cubic LiLu<sub>2</sub>In (Fm-3m) was studied in isotropic Eliashberg theory in PBEsol, where its isotropic Migdal–Eliashberg critical temperature equals 0.0 K.
LuCu4Ag (F-43m) was studied in isotropic Eliashberg theory in PBEsol, where its isotropic Migdal–Eliashberg critical temperature equals 0.0 K.
Within isotropic Eliashberg theory in PBEsol, cubic LuNiPb (F-43m) is found to have an isotropic Migdal–Eliashberg critical temperature of 1.4 K.
hexagonal YScS<sub>2</sub> (P-6m2) was studied in isotropic Eliashberg theory in r2SCAN, where its isotropic Migdal–Eliashberg critical temperature equals 0.0 K.
Within isotropic Eliashberg theory in PBEsol, rhombohedral CaZrAl<sub>4</sub> (R-3m) is found to have an isotropic Migdal–Eliashberg critical temperature of 0.0 K.
Within isotropic Eliashberg theory in r2SCAN, tetragonal CaRu<sub>2</sub>P<sub>2</sub> (I4/mmm) is found to have an isotropic Migdal–Eliashberg critical temperature of 0.0 K.
Within isotropic Eliashberg theory in PBEsol, B19 MgCd is found to have an isotropic Migdal–Eliashberg critical temperature of 0.0 K.
Within isotropic Eliashberg theory in PBEsol, cubic ZrRuSb (F-43m) is found to have an isotropic Migdal–Eliashberg critical temperature of 5.8 K.